Computed values

monoclinic HfO2 (P21/c), vacancy of O next to a vacancy of O, charge -3, spin 1/2, on the O site with 4 Hf at a mean 2.20 Å and the O site with 4 Hf at a mean 2.20 Å, about Ci symmetry, nucleus: Hf with 6 O at 2.06 to 2.28 Å, 3.36 Å from the atom with the most spin, mean of 2 alike by DD-PBE0 on HSE06 geometries (remark: hardly checked against measurements for such a metal; the orbital term is left out, and may be large; the isotropic part lacks core polarization) => isotropic hyperfine coupling constant of ¹⁷⁷Hf 34.3 MHz, axial part (A∥ − A_iso)/2 of the ¹⁷⁷Hf hyperfine tensor 2.54 MHz
ordered Hf0.5Zr0.5O2 (Pc, monoclinic), lanthanum on the zirconium site (LaZr), polar orthorhombic phase, Hf and Zr in alternate (001) planes, charge +1, spin 1, about C1 symmetry, nucleus: Hf with 7 O at 2.02 to 2.31 Å, 5.14 Å from the atom with the most spin by DD-PBE0 on HSE06 geometries (remark: a lower, rearranged state exists; the defect's images may have set the spin's place; the isotropic part lacks core polarization) => isotropic hyperfine coupling constant of ¹⁷⁷Hf -12.2 MHz, axial part (A∥ − A_iso)/2 of the ¹⁷⁷Hf hyperfine tensor -0.52 MHz